triclinic ordered AuSeI0.25Br0.75 (#1) / DFT-r2SCAN (remark: doubtful) / average ε∞: 8.662 / directionally averaged long-wavelength refractive index: 2.943
GaSi3C3N (Pm) / AM05 / average ε∞: 6.744 / directionally averaged long-wavelength refractive index: 2.597